Calculated properties

Calculations on the reaction Sn-O + NH3 → Sn-NH2 + H-O of one molecule with one Sn-O bond in SnO$_2$ in the amorphous state (bond selected as typical, Sn–O distance 2.07 Å, first shell of 5 O for the attacked Sn and 3 Sn for the leaving O, Sn–O–Sn angles involving the bond 113°, 128°) with r²SCAN+rVV10 (remark: a learned potential made the glass; other bonds change too; includes a lasting rearrangement of the glass) yield a zero-point vibrational energy correction for the pre-reactive complex with respect to the separated molecule and glass of 0.13 eV.